Calculated properties

## bare Pt(111), bis(cyclopentadienyl)ruthenium adsorbed, 1.07 nm² cell
transition-state theory on r2SCAN+rVV10 results
remark: crowded by its periodic images; its electronic state is in doubt; the adsorbed molecule has a nearly broken bond
Arrhenius activation energy of molecular desorption (250 °C): 2.25 eV
log10 of the prefactor of molecular desorption in s⁻¹ (250 °C): 18.1
log10 of the rate constant of molecular desorption in s⁻¹ (150 °C): -8.8
log10 of the rate constant of molecular desorption in s⁻¹ (250 °C): -3.6
log10 of the rate constant of molecular desorption in s⁻¹ (350 °C): -0.1
log10 of the rate constant of molecular desorption in s⁻¹ (450 °C): 2.3

## complexation of aqueous [Sn(OH)4(H2O)2] by H4SiO4 to form [Sn(H3SiO4)(OH)3(H2O)2] with loss of H2O, ligand, in any protonation state: silicate
DLPNO-CCSD(T)/CBS//B3LYP-D4 plus ωB97M-V/SMD solvation with no outer waters results
remark: not checked against measurements, and ωB97M-V/SMD's mean absolute error on binding constants is 8.1 log units
log10 of the equilibrium constant at 25 °C: 1.8

## dissociative attachment of a free electron to OsO2Cl (gas phase, products OsO2⁻ and Cl)
r2SCAN-D4//ωB97X-D3(BJ) results
remark: not checked against measurements
thermochemical threshold energy at 0 K: 1.56 eV

## elementary step CH2CH* → C2H2* + H* at the Al/Ir-terminated (110) surface of IrAl
optB88-vdW//rev-vdW-DF2 results
remark: the same calculation in rev-vdW-DF2 missed its lab check
activation barrier from the adsorbed reactant: 0.55 eV

## titanium disilicide (space group Fddd, #70), Ru_Ti, a < b < c
RPBE + defect scattering theory results
remark: not checked against measurements
residual resistivity in the dilute limit (averaged over directions): 23.5 μΩ cm per at.%

## randomly deposited and annealed chlorine on BCC Mo(110) (surface density 3.6 atoms/nm²), 2 structures sampled and averaged, surface repeat unit of 112 Å²
r²SCAN results
remark: not checked against measurements
fraction of reflected electrons that keep their in-plane wavevector: 0.55
fraction of electrons reflected into another band: 0.30

## gaseous LaBr2(NH2)⁺, doublet, cation of: amidodibromolanthanum
ωB97X-D3(BJ) results
Hirshfeld charge on the La atom: 1.12 e
least positive Hirshfeld charge on one Br atom: -0.18 e
most positive Hirshfeld charge on one Br atom: -0.14 e
Hirshfeld charge on the amido ligand: 0.19 e
Hirshfeld spin population on the La atom: 0.00
lowest Hirshfeld spin population on one Br atom: 0.00

## Si(100)-(2×1):Cl surface (one Cl per dimer atom) after substitution of F for Cl at 3.4 sites/nm², recoil ejection of SiF from the surface, SiF group with 3 Si–Si bonds to the solid and its Si at 1.93 Å below the outermost atom, launched as a whole with 8.091 eV along the outward normal, 1.18 nm² surface cell, T = 0 K, single trajectory
r2SCAN molecular dynamics results
magnetic moment within the SiF's atomic spheres (at 112.05 fs): 0.19 μB
magnetic moment within the SiF's atomic spheres (at 141.48 fs): 0.22 μB

## a free-standing (001) film of 8 cation layers cut from tetragonal (P42/nmc) HfO2, indexed on a 3.6 × 3.6 × 5.2 Å cell, with 2 H2O taken up on each face per 25 Å² cell
HSE06 on r2SCAN+rVV10 geometries results
remark: this method missed its lab check; it may have no barrier to the lower form; sensitive to the arrangement of H; only metastable; the k-mesh can miss a band edge
ionisation energy (from the bulk band edge, mean of both faces): 7.46 eV

## zinc-blende Al0.67Sc0.33N with charge-compensating vacancies on 2.08% of the cation sublattice and 2.08% of the N sublattice, zero external stress, random alloy modelled by one Al31Sc16N47 SQS
r²SCAN results
lattice constant a: 4.545 Å

## amorphous SiO2 with 4.1 OH/nm², reaction O-[C4H12NSi]* + HfCp(OMe)3 → O-Hf(C5H5)(OMe)2* + [C4H12NSi]OMe (HfCp(OMe)3 = (cyclopentadienyl)trimethoxohafnium) at a full inhibitor layer of bis(dimethylamino)dimethylsilane (bound by SiMe2(NMe2)2 + H* → SiC4H12N* + C2H7N; 2.1 per nm²), supercell area of 1.45 nm²
rev-vdW-DF2//r2SCAN+rVV10 results
remark: not checked against measurements; one patch of a glass that a learned potential made; the slab has a lower form
reaction energy (from the separated reactants to the adsorbed products): 0.28 eV

## CH3OH adsorbed on Si-terminated t-WSi2(112)
optB88-vdW//rev-vdW-DF2 results
remark: the same calculation in rev-vdW-DF2 missed its lab check on binding energies
harmonic free energy of adsorption at 10 Pa (200 °C): 0.48 eV
harmonic free energy of adsorption at 10 Pa (300 °C): 0.72 eV
harmonic free energy of adsorption at 10 Pa (400 °C): 0.95 eV

## WSe2 (6 layers, stacked AbA BcB CaC AbA BcB CaC), sites labeled bottom to top, uppercase for anions and lowercase for cations
rev-vdW-DF2 with spin-orbit coupling results
remark: not checked against measurements
mean electrostatic potential at layer 2's atoms minus layer 1's (from the bottom): -42.5 mV
mean electrostatic potential at layer 3's atoms minus layer 2's (from the bottom): -53.0 mV
mean electrostatic potential at layer 4's atoms minus layer 3's (from the bottom): -53.0 mV
mean electrostatic potential at layer 5's atoms minus layer 4's (from the bottom): -53.1 mV
mean electrostatic potential at layer 6's atoms minus layer 5's (from the bottom): -61.4 mV

## Rh(C2H4)Cl2 adsorbed on Rh(111)
rev-vdW-DF2 results
shortest bond from adsorbate Rh to surface Rh: 2.56 Å
shortest bond from adsorbate Cl to surface Rh: 2.36 Å
Rh-C bond length within the adsorbate: 2.19 Å
C-H bond length within the adsorbate: 1.09 Å
C-C bond length within the adsorbate: 1.40 Å
longest Rh-Cl bond length within the adsorbate: 2.39 Å

## AlOBr⁺ → AlBr⁺ + O (gas phase)
ωB97M-V//ωB97X-D3(BJ) results
remark: not checked against measurements
dissociation energy at 0 K: 3.59 eV

## CH2CNH adsorbate on Cu(111)
r2SCAN+rVV10//rev-vdW-DF2 results
remark: the same calculation in rev-vdW-DF2 missed its lab check
adsorption energy (negative if bound): -1.19 eV
formation energy (against CH4(g), NH3(g) and H2(g)): 3.59 eV

## monoclinic HfO2, space group P21/c, with C substituted on 3.12% of the cation sublattice, zero external stress, random alloy modelled by one Hf31CO64 SQS
r²SCAN results
remark: not checked against measurements
calculated band gap (counting any defect levels): 4.51 eV

## amorphous InGaZnO4 (cooled at 3 K/ps), O atom (bonded to 2 In and 1 Ga; 3.25 Å from the defect) at an O vacancy holding one H (charge -1; as H on metal; the missing O was bonded to 1 In and 2 Ga; nearest metals Ga at 1.6 Å, In at 1.6 Å, Ga at 2.2 Å, In at 3.1 Å and Ga at 3.6 Å)
LAK on r2SCAN geometries results
remark: such values missed their lab check; a learned potential made the glass; metals trap two of the electrons, and in HSE06 such forms are almost never as stable as charge +1
quadrupole coupling C_Q of ¹⁷O: 4.53 MHz

## thermal ALD of RuSi on Ru/Si-terminated CsCl-type RuSi(110) from Ru(EtCp)2, then SiH2I2, doses: 10 Pa for 2 s then 100 Pa for 10 s, with 5 s purges
a mean-field microkinetic model on optB88-vdW//rev-vdW-DF2 (worse than guessing on published processes) results
remark: this model missed its lab check; growth from the precursor alone may be false; the model has no sink for the precursor's carbon, so any that stays limits growth; some by-products' volatility is assumed; no growth of RuSi, with solid SiC favoured; that may be false, as this functional puts deposition too far uphill; not yet steady
net Ru growth per cycle (300 °C): 0.0085 atoms/nm²
net Si growth per cycle (300 °C): 0.013 atoms/nm²
net Ru growth per cycle (400 °C): 0.020 atoms/nm²
net Si growth per cycle (400 °C): 0.030 atoms/nm²

## O⁺ + F dissociation channel of isolated OF⁺
ωB97M-V//ωB97X-D3(BJ) results
remark: not checked against measurements; unsure, as CCSD(T) disagrees
dissociation energy at 0 K: 3.39 eV

## (21-34) twin boundary in WC-type WC
PBEsol + Landauer transport results
remark: the same calculation in r2SCAN missed its lab check on pure metals' clean boundaries
specific resistance: 8.38 fΩ m²
mean electron reflection probability: 71.2 %
Landauer conductance per area: 0.08496 ×10¹⁵ S/m²

## w-ZnO:Mg with Mg at 33.3% of cation sites, (0001) film, +3% biaxial strain, Zn32Mg16O48 SQS cell, homogeneous polarization switching via the h-BN-like structure
GGA-PBEsol results
spontaneous polarization (half the charge switched along c): 68.2 μC/cm²

## amorphous In-Ga-Zn oxide (In:Ga:Zn = 1:1:4), In atom (bonded to 6 O; 3.86 Å from the defect) at interstitial H (charge -1; as H on metal; nearest metals In at 1.8 Å, Ga at 2.4 Å, Zn at 2.6 Å, Zn at 2.7 Å and Ga at 3.3 Å)
r²SCAN results
remark: not checked against measurements; a learned potential made the glass; usually not the lowest form at this charge; without the cell's charged background, about 0.2 eV higher per unit of positive charge; with the core hole its sign may differ
initial-state In 1s binding-energy shift (relative to its element's mean in the defect-free film): -0.14 eV
initial-state In 1s binding-energy shift (relative to the same atom without the defect): -0.04 eV

## S_Si substitutional defect at the (103) symmetric [010]-tilt grain boundary in C11b MoSi2, Γ = 1/0.99 atoms/nm²
GGA-PBEsol results
remark: not checked against measurements
segregation energy from a substitutional site in bulk MoSi2 (negative if bound) (most stable site): -0.35 eV

## bare TiN(100) surface, reaction C4H9S* → C4H8 + SH* at a full inhibitor layer of butanethiol (bound by BuSH → C4H9S* + ½ H2; 5.6 per nm²), supercell area of 1.78 nm²
r2SCAN+rVV10 results
remark: this method missed its lab check on layers' densities and losses
activation barrier: 2.72 eV
largest barrier from a minimum on the path itself: 2.79 eV
reaction energy (to the adsorbed products): 0.76 eV
reaction energy (to the separated products): 1.16 eV
desorption energy of the gaseous product: 0.41 eV

## CHCHCHCHCHO adsorbate on Ni(111)
rev-vdW-DF2 results
net Bader charge on the adsorbate: -0.96 e
work function change on adsorption (one adsorbate per 0.85 nm²): -0.92 eV
highest harmonic wavenumber of the adsorbate: 3013 cm-1

## [Al(C6H5O2)(H2O)4]²⁺(aq) ⇌ [Al(C6H4O2)(H2O)4]⁺(aq) + H⁺(aq), ligand, in any protonation state: catecholate
ωB97M-V/SMD//B3LYP-D4 with no outer waters and a literature proton hydration energy results
remark: this method missed its lab check; the method's mean absolute error on like measurements is 4.1 log units
pKa at 25 °C: -4.3
standard Gibbs energy of reaction at 25 °C: -24.4 kJ/mol

## MeSO3H adsorbed on hydroxylated anatase TiO2(001), with 4.7 terminal OH per nm², coverage 0.78 per nm², reacted: split into CH3SO3 (on Ti) and H (on O), 1 O-H bond opened
ωB97M-V//r2SCAN+rVV10 results
remark: not checked against measurements; the real surface's reconstruction is left out; other products may be lower
reactive adsorption energy from the gas (negative if exothermic): -1.70 eV

## CH3C(CH)CHC(CH3)CH2O adsorbate on Ru(10-11)
rev-vdW-DF2 results
shortest bond from adsorbate C to surface Ru: 2.05 Å
shortest bond from adsorbate O to surface Ru: 2.07 Å
C-H bond length within the adsorbate: 1.15 Å
longest C-C bond length within the adsorbate: 1.52 Å
C-O bond length within the adsorbate: 1.45 Å

## gaseous GeMe3(NCO)⁺, doublet, cation of: (isocyanato)trimethylgermane
ωB97X-D3(BJ) results
Hirshfeld charge on the Ge atom: 0.60 e
least positive Hirshfeld charge on one methyl ligand: 0.08 e
most positive Hirshfeld charge on one methyl ligand: 0.30 e
Hirshfeld charge on the isocyanato ligand: -0.07 e
Hirshfeld spin population on the Ge atom: 0.14
lowest Hirshfeld spin population on one methyl ligand: 0.05

## amorphous multicomponent oxide with In, Ga and Zn cations in a mole ratio of 3:1:2, Ga atom (bonded to 4 O; 3.80 Å from the defect) at an O vacancy holding one H (charge -1; as H on metal; the missing O was bonded to 3 In; nearest metals In at 1.5 Å, In at 2.2 Å, Ga at 2.5 Å, In at 2.7 Å and In at 3.5 Å)
LAK on r2SCAN geometries results
remark: such values missed their lab check; a learned potential made the glass; it may ionize in a larger cell; metals trap two of the electrons, and in HSE06 such forms are almost never as stable as charge +1; includes a lasting rearrangement of the glass; the sign means little, as η is near 1
quadrupole coupling C_Q of ⁷¹Ga: 17.9 MHz

## β-gallium oxide (space group C2/m, #12), Ni_Ga, charge -1, spin 1, on the Ga site with 6 O at a mean 2.00 Å, about Cs symmetry, nucleus: O with 3 Ga at 1.84 to 2.03 Å and 1 Ni at 2.13 Å, 2.13 Å from the atom with the most spin, mean of 2 alike
HSE results
net p spin on the atom (in its PAW sphere): 0.029 electrons